At the HSE06 level, Au on Zr's site in monoclinic ZrO2 in P21/c (charge 0, spin 1/2, about C1 symmetry, nucleus: Zr with 7 O at 2.05 to 2.29 Å, 2.12 Å from the atom with the most spin) (remark: this charge is never the stable one; the isotropic part lacks core polarization) shows a ⁹¹Zr anisotropic hyperfine coupling constant b (A∥ = a + 2b) of 0.68 MHz.